First-principles data

Task: estimate the DFT-PBEsol result for a copper-vacancy complex in W (lowest-energy state along the hop path) (remark: this method missed its lab check).
Answer: V$_{rel}$ -8.6 Å3

Task: estimate the harmonic transition-state theory on RPBE//rev-vdW-DF2 result for breakdown of Mo(C$_2$H$_4$)Cl$_4$ already adsorbed on molybdenum (110) into MoCl$_4$* and C$_2$H$_4$* (remark: no saddle was found on the path).
Answer: 200 °C forward rate constant, log10(k/s⁻¹) 13.0, 300 °C forward rate constant, log10(k/s⁻¹) 13.1, 400 °C forward rate constant, log10(k/s⁻¹) 13.1 and common logarithm of the rate constant of the back reaction in s⁻¹ per site, at 300 °C and unit coverages 4.9

Task: estimate the a collision-limit estimate on ωB97M(2)//PBE0-D3(BJ) result for the gas-phase reaction GeMe4 → GeMe3 + Me (remark: not checked against measurements).
Answer: upper limit of log10 k∞ (k∞ in s⁻¹) at 200 °C -18.9, upper limit of log10 k∞ (k∞ in s⁻¹) at 300 °C -12.3 and upper limit of log10 k∞ (k∞ in s⁻¹) at 400 °C -7.7

Task: estimate the RPBE at r2SCAN's lattice result for boron at the silicon position neighboring an oxygen monovacancy in α-quartz SiO$_2$ (charge 0, C1 symmetry, local vibrational mode: the 3rd highest of 4, in a phonon gap) (remark: its lab check passed, but had no case like this).
Answer: mode frequency (harmonic) 894 cm^-1

Task: estimate the hybrid DFT (HSE06) result for iron at the silicon position in Si$_2$ON$_2$ (Cmc2$_1$).
Answer: Fe–O nearest-neighbour bond length for charge +1 1.74 Å, magnitude of the Fe displacement from its lattice site for defect charge +1 0.08 Å, Fe–O nearest-neighbour bond length for charge 0 1.76 Å, magnitude of the Fe displacement from its lattice site for defect charge 0 0.11 Å, Fe–O nearest-neighbour bond length for charge -1 1.82 Å and magnitude of the Fe displacement from its lattice site for defect charge -1 0.09 Å

Q: What does RPBE-D3//r2SCAN+rVV10 give for GaMe3 adsorbed on Si0.5Ge0.5(100)-(2×1), with one Cl on each dimer atom (coverage 0.82 per nm², reacted: split into GaC2H6Cl (with Cl from the surface, on Cl) and CH3 (on Ge), 1 Ga-C bond opened) (remark: not checked against measurements; one random arrangement of the alloy; other products may be lower)?
A: The adsorption energy of the reacted state relative to the gas-phase molecule (negative if exothermic) is -0.96 eV.

Q: What does HSE06 on r2SCAN geometries give for an In atom (bonded to 5 O; 3.16 Å from the defect) at interstitial H (charge +1; as a hydroxyl; nearest metals Zn at 2.4 Å, In at 2.5 Å, Zn at 2.6 Å, In at 2.7 Å and Zn at 2.7 Å) in amorphous indium-zinc oxide (1:1 In:Zn) (remark: such values missed their lab check, which had only other elements; a learned potential made the glass; includes a lasting rearrangement of the glass)?
A: The indium-115 quadrupolar coupling C_Q is -331 MHz.

Q: What does HSE06 on r2SCAN+rVV10 geometries give for polar orthorhombic (Pca21) HfO2 with Cd on 6.25% of the cation sites and compensating vacancies on 3.12% of the O sites (stress-free, one quasi-random Hf30Cd2O62 cell, uniform polarization reversal with oxygen crossing the cation planes, through Pbcm)?
A: The theoretical band gap E$_g$ (at the transition state) is 4.4 eV.

Task: estimate the DFT-PBEsol result for a random distribution of P on the Ru sublattice of Ru (P6$_3$/mmc) (6.2 defects per 100 lattice sites).
Answer: root-mean-square displacement of atoms from their ideal lattice positions 0.08 Å and largest principal strain against the perfect crystal at equal volume (in any cell, uncertain by up to 2 points) 0.3 %

Task: estimate the DFT (r2SCAN) result for B on Si's site next to Si on N's site in beta-Si3N4 (P63/m) (in its lowest form at each charge) (remark: not checked against measurements).
Answer: double donor level (+/2+) above E$_v$ 0.84 eV, ∂(ε(+2/+1) − E$_{VBM}$)/∂P 10 meV/GPa and ∂(E$_{CBM}$ − ε(+2/+1))/∂P 4 meV/GPa

Q: What does PBE0-D3(BJ) give for gaseous [Ti(OMe)4]2?
A: The dipole moment is 0.04 D, the E(HOMO) is -7.52 eV, the theoretical H-L gap is 6.49 eV, the ZPE is 884.4 kJ mol⁻¹, the standard entropy S° at 298 K is 802 J/(mol K) and the harmonic wavenumber of the strongest infrared band is 1150 cm^-1.

Task: estimate the r2SCAN ΔSCF result for a Ga atom (with a share of the trapped electrons; neighbours O at 1.87, 1.88 and 1.97 Å; nearest metal Ga at 2.47 Å; 1.71 Å from the defect) at an O vacancy (charge 0; the missing O was bonded to 3 Ga; nearest metals Ga at 1.4 Å, Ga at 1.7 Å, Ga at 2.1 Å, Ga at 3.5 Å and Ga at 3.5 Å) in a-InGaZnO (In:Ga:Zn = 1:3:2) (remark: not checked against measurements; a learned potential made the glass).
Answer: Ga 2p core-level binding energy shift relative to the Ga average in the defect-free film -0.60 eV

Task: estimate the PBEsol + Boltzmann transport result for thin melt-quenched TiN film on hcp Ru(10$\bar{1}$0) (overlayer: 43 atoms/nm², samples averaged: 2, as-cut top interlayer distance: 0.78 Å, surface cell: 92 Å²) (remark: the same calculation in r2SCAN missed its lab check; a learned potential made the layer; so thin a layer can crystallize, which makes the result depend on the cell; a lower electronic state was found but not used).
Answer: 1 − p, with p the Fuchs specularity parameter (0 for specular reflection) 0.720, ⟨Δρ·d⟩ per surface, average over current directions, thick film 4.88 μΩ cm nm, one surface's contribution to (ρ − ρ$_0$)d in a thick film with current along [1$\bar{2}$10] 6.36 μΩ cm nm and one surface's contribution to (ρ − ρ$_0$)d in a thick film with current along [0001] 3.40 μΩ cm nm

Task: estimate the r2SCAN+rVV10//rev-vdW-DF2 result for the dissociation of adsorbed Si$_2$H$_6$ to adsorbed SiH$_3$SiH$_2$ and H on Sc/Si-terminated ScSi(010) (unit cell with c < a < b) (remark: the same calculation in rev-vdW-DF2 missed its lab check).
Answer: activation energy from the adsorbed reactant 0.27 eV and transition-state energy referenced to the vapour-phase reactant -1.66 eV

Task: estimate the optB88-vdW//PBE0-D3(BJ) result for the gas-phase reaction AlH2Br → AlBr + H2 (remark: the same calculation in ωB97M-V missed its lab check on main-group barriers).
Answer: ΔH‡(298 K), single step 281.1 kJ mol⁻¹

Q: What does LAK on r2SCAN geometries give for an O atom (neighbours Ga at 1.86 Å (which has 4 O), In at 2.03 Å (4 O), Zn at 2.14 Å (4 O); 2.02 Å from the defect) at an O vacancy holding one H (charge +1; as H on metal; the missing O was bonded to 1 In, 2 Ga and 1 Zn; nearest metals Ga at 2.0 Å, Ga at 2.0 Å, Zn at 2.1 Å, In at 2.4 Å and Zn at 3.7 Å) in reduced-density amorphous InGaZnO$_4$ (ρ = 5.24 g cm⁻³) (remark: such values missed their lab check; a learned potential made the glass; the structure isn't a minimum in HSE06; the sign means little, as η is near 1)?
A: The ¹⁷O quadrupolar coupling constant C_Q is -4.91 MHz and the electric field gradient asymmetry parameter is 0.99.

Task: estimate the optB88-vdW//rev-vdW-DF2 result for H* + RuCl2(CO)3* → HCl* + RuCl(CO)3* on Al-terminated RuAl(100) (remark: this method puts whole depositions too far uphill).
Answer: ΔE$_{rxn}$ (species adsorbed separately) 1.31 eV

Task: estimate the optB88-vdW//rev-vdW-DF2 result for Al(iPr-amd) adsorbed on Al/Ni-terminated NiAl(110) (iPr-amd: N,N'-diisopropylacetamidinate) (remark: the same calculation in rev-vdW-DF2 missed its lab check).
Answer: formation energy referenced to solid Al and gas-phase CH$_4$, NH$_3$ and H$_2$ 4.00 eV

Q: What does r2SCAN-D4//ωB97X-D3(BJ) give for the gas-phase dissociative ionization e⁻ + EtC≡CEt → CH3CHCCCH2CH3 + H⁺ + 2 e⁻ (parent molecule: 3-hexyne)?
A: The thermochemical reaction threshold ΔE(0 K) is 16.97 eV.

Q: What does HSE06-D3(BJ)//r2SCAN+rVV10 give for the reaction Zr* + 4 F* + HI(g) → Zr vacancy + ZrF3I(g) + HF(g) at a top Zr atom (originally bonded to 6 F) on β-ZrF$_4$ ($\bar{1}$11) surface (in-plane supercell area: 1.80 nm2) (remark: r2SCAN+rVV10 missed its lab check on which materials etch)?
A: The overall ΔE per removed atom is 2.65 eV.

Q: What does DFT (r2SCAN) give for an O atom (bonded to 2 In and 2 Zn; 2.90 Å from the defect) at an O vacancy holding two H (charge 0; as two H on metals; the missing O was bonded to 4 In; nearest metals In at 2.3 Å, In at 2.6 Å, In at 2.6 Å, In at 2.8 Å and Zn at 3.0 Å) in amorphous indium-zinc oxide (1:2 In:Zn) (remark: not checked against measurements; a learned potential made the glass; with the core hole its sign may differ)?
A: The ΔE$_B$(O 1s, initial state) with respect to the pristine-film O average is 0.21 eV and the initial-state ΔBE(O 1s) vs. the same atom without the defect is -0.04 eV.

Task: estimate the r2SCAN+rVV10 + harmonic transition-state theory on rescaled r2SCAN geometries and vibrations result for F migration by the interstitial mechanism in TiAl3 (I4/mmm) (in the slowest direction, along [001]) (remark: not checked against measurements).
Answer: log10 diffusivity (m²/s, T = 100 °C) -15.7, log10 diffusivity (m²/s, T = 400 °C) -11.5, log10 diffusivity (m²/s, T = 800 °C) -9.6, diffusion activation energy Q (from the slope of the Arrhenius plot at 400 °C) 0.69 eV and log₁₀[D₀/(m² s⁻¹)] at 400 °C -6.4

Q: What does hybrid DFT (HSE06) give for an interstitially incorporated O$_2$ molecule in amorphous indium-zinc oxide (In:Zn molar ratio of 1:3) (site adjoining a void, optimized at q = 0 to O$_2$ of spin multiplicity 3, one O with no M–O bond, the other with a 2.47 Å bond to Zn, ε$_F$ at the CBM, chemical potential set by O$_2$ gas) (remark: a learned potential made the glass; not checked against measurements, and a related check on crystals missed; without dispersion; one site in one model; includes a lasting rearrangement of the glass)?
A: The defect formation energy E^f[X^q] for q = -2 is 0.57 eV.

Task: estimate the PBE0-D3(BJ) result for the gas-phase reaction TaCl(OiPr)4 → TaCl(OiPr)3 + OiPr.
Answer: Ta-O bond length to the leaving ligand in the reactant 1.882 Å, total bond order to the leaving ligand (Wiberg-Mayer analysis) 0.97, relaxed bond force constant k$_{relaxed}$ for the bond that dissociates 378 N/m, Σq_Bader over the atoms of the leaving ligand, reactant state -0.56 e and bond snapping energy (electronic, unrelaxed fragments) 525 kJ mol⁻¹

Q: What does ωB97M-V//ωB97X-D3(BJ) give for gaseous HfF2(NH3) (name: amminedifluorohafnium)?
A: The Hf 5d weight in the excess-electron MO of the fragmented anion is 92 %, the fraction of the fragmented anion's excess-electron orbital lying outside the occupied free-atom shells is 5 % and the ⟨r²⟩^(1/2) of the extra electron's orbital in the dissociated anion is 1.5 Å.

Task: estimate the rev-vdW-DF2//r2SCAN+rVV10 result for Cl/NiSi(010) (coverage 7.1 atoms nm⁻², clean starting surface, Pnma cell with b shortest) (in-plane supercell area: 1.13 nm2) (remark: a rebuilt layer, which a real surface needn't reach; the starting surface has a lower form).
Answer: WF 5.49 eV and work function shift with respect to the unmodified surface 0.62 eV

Task: estimate the ωB97M-V/C-PCM//B3LYP-D4 result for the aqueous cleavage of the Si-O bond of Si(C3H7)(OH)2-OSiH3 (a cluster model of a low-k film or a silane's monolayer) by HF with H3O⁺ (with 3 extra water molecules treated explicitly, 1 mol L⁻¹ preassembled etchant, via an associative pathway) (remark: this method missed its lab check).
Answer: G(reactant complex) − G(separated reactants) at 25 °C 15.8 kJ mol⁻¹, free energy of TS1 with respect to the isolated reactants at 25 °C (Si–F formation with 3 H transfers) 65.2 kJ mol⁻¹, ΔG(INT1, adduct) at 25 °C relative to separated reactants 26.8 kJ mol⁻¹, free energy of the second transition state (2 hydrogen transfers) with respect to the isolated reactants at 25 °C 58.2 kJ mol⁻¹, free energy of intermediate 2 (an adduct) with respect to the isolated reactants at 25 °C 51.2 kJ mol⁻¹ and free energy of the product complex with respect to the isolated reactants at 25 °C 1.0 kJ mol⁻¹

Task: estimate the harmonic transition-state theory on r2SCAN+rVV10//rev-vdW-DF2 result for the reaction Rh(acac)3* + O* → Rh(acac)2* + CH3C(O)2CHC(CH3)O* on Rh(111) precovered with 5.1 O per nm² (1.57 nm² cell, acac: acetylacetonate) (remark: the same calculation in rev-vdW-DF2 missed its lab check on clean surfaces' barriers; the barrier may be too low, as DFT didn't follow the whole path; DFT didn't follow the whole path; the slab's lower magnetic state isn't used; may be too fast, as any rise to the separated fragments isn't counted).
Answer: log10 of the forward rate constant in s⁻¹ at 200 °C, per site at unit coverages -5.9, log10 of the forward rate constant in s⁻¹ at 300 °C, per site at unit coverages -2.4 and log10 of the forward rate constant in s⁻¹ at 400 °C, per site at unit coverages 0.0

Task: estimate the transition-state theory on CCSD(T)//PBE0-D3(BJ) result for the gas-phase reaction InH2(SiH3) → InH + SiH4 (remark: not checked against measurements).
Answer: log10 k∞ (s⁻¹) at 200 °C -3.6, log10 k∞ (s⁻¹) at 300 °C -0.9 and log10 k∞ (s⁻¹) at 400 °C 1.0

Task: estimate the DFT (LDA) result for Sc-substituted wurtzite GaN (50% cation-site substitution) ((0001) film, equibiaxial strain -2%, one SQS realization, cell contents Ga$_{24}$Sc$_{24}$N$_{48}$) (remark: not checked against measurements).
Answer: k$_t$^2 14.3 %

Q: What does DFT (r2SCAN) give for N on O's site in amorphous In-Ga-Zn oxide (In:Ga:Zn = 1:4:1) (mean over sites, Fermi level at the conduction band minimum, against ½N2 and ½O2) (remark: a learned potential made the glass; not checked against measurements, and a related check on crystals missed)?
A: The defect formation energy E^f[X^q] for q = +1 is 5.59 eV and the defect formation energy E^f[X^q] for q = -1 is 3.83 eV.

Q: What does HSE06 on r2SCAN geometries give for a Ga atom (neighbours O at 1.87, 1.88, 1.91 and 2.05 Å; nearest metal Ga at 2.75 Å; 1.94 Å from the defect) at an O vacancy holding one H (charge 0; as H on metal; the missing O was bonded to 3 Ga; nearest metals Ga at 1.8 Å, Ga at 1.9 Å, Ga at 2.1 Å, Ga at 3.1 Å and Ga at 3.3 Å) in amorphous Ga$_2$O$_3$ (remark: a learned potential made the glass; this form is never the stable one in HSE06)?
A: The site-projected s spin magnetisation (PAW sphere) is 0.046 electrons, the p-projected spin density integrated over the atomic PAW sphere is 0.047 electrons and the local d spin magnetization in the PAW sphere is 0.010 electrons.